compound, space group, case, method, remark, result
Y3AsS2 (11-20) surface, "P-3m1, trigonal", 3.9 Å slab, r2SCAN+SOC, doubtful, electronic density of states near the Fermi level (within about 0.2 eV) 0.682 states/eV per atom
AlZnNi4 (100) surface, "C2/m, monoclinic", 15.3 Å slab, DFT (PBEsol), -, electronic density of states near the Fermi level (within about 0.2 eV) 0.940 states/eV per atom
Pd2NiAu, R-3m, "(10-10) surface, 5.6 Å film", HSE06 hybrid DFT, -, electronic density of states near the Fermi level (within about 0.2 eV) 0.306 states/eV per atom; degree of spin polarisation around E_F -30.29 %; max. atomic spin moment m_s 1.478 μ_B
SnCoTi4 (101) surface, "P4/mcc, tetragonal", 4.0 Å slab, r2SCAN+rVV10, -, electronic density of states near the Fermi level (within about 0.2 eV) 1.206 states/eV per atom
Rh2Ta, -, "slab model of the (001) surface, thickness ~12 Å, Ir replacing the outermost Rh atoms", HSE06 hybrid DFT, -, electronic density of states near the Fermi level (within about 0.2 eV) 0.330 states/eV per atom
Mo6W3NbTa2 (001) surface, "Immm, orthorhombic", 20.1 Å slab, DFT (PBEsol), -, electronic density of states near the Fermi level (within about 0.2 eV) 0.609 states/eV per atom
Zn2Pt2Ti (001) surface, "C2/m, monoclinic", 8.8 Å slab, r2SCAN meta-GGA, -, electronic density of states near the Fermi level (within about 0.2 eV) 0.493 states/eV per atom
LaTi2Ga4, I4/mmm, "(100) surface, 10.3 Å film", r2SCAN meta-GGA, -, electronic density of states near the Fermi level (within about 0.2 eV) 1.004 states/eV per atom
Pt5MoV4, "P4/mmm, tetragonal", -, DFT (PBEsol), -, electronic density of states near the Fermi level (within about 0.2 eV) 0.737 states/eV per atom; Voigt–Reuss–Hill shear modulus 158.0 GPa; Young's modulus (Voigt–Reuss–Hill average) 398.3 GPa; single-crystal elastic constant C11 588.9 GPa; single-crystal elastic constant C12 82.07 GPa; single-crystal elastic constant C13 171.6 GPa
Cu2SrBaSi2 (11-20) surface, "P-3m1, trigonal", 6.1 Å slab, r2SCAN meta-GGA, -, electronic density of states near the Fermi level (within about 0.2 eV) 0.629 states/eV per atom
In2Se (001) surface, "Cmcm, orthorhombic", 6.0 Å slab, DFT-LDA, -, electronic density of states near the Fermi level (within about 0.2 eV) 0.340 states/eV per atom
Pd2PtGe2, Cmc21, "(010) surface, 13.6 Å film", DFT (PBEsol), -, electronic density of states near the Fermi level (within about 0.2 eV) 0.303 states/eV per atom
MgLaPdAg, R3m, "(11-20) surface, 9.3 Å film", r2SCAN+rVV10, -, electronic density of states near the Fermi level (within about 0.2 eV) 0.603 states/eV per atom
NiCoIn2Sb2, "R3m, rhombohedral", -, HSE12, -, electronic density of states near the Fermi level (within about 0.2 eV) 0.201 states/eV per atom
VCaGe3 (10-10) surface, "P6_3/mmc, hexagonal", 5.3 Å slab, DFT (PBEsol), doubtful, electronic density of states near the Fermi level (within about 0.2 eV) 0.415 states/eV per atom
VTi3 (110) surface, "Cmcm, orthorhombic", 10.8 Å slab, DFT (PBEsol), -, electronic density of states near the Fermi level (within about 0.2 eV) 1.442 states/eV per atom